formula	symmetry	system	functional	remark	γ_surf [J/m2]
Nb8Co	I4/mmm	(100) surface, 9.6 Å film	HISS	doubtful: it includes the strain energy of another functional's geometry	2.10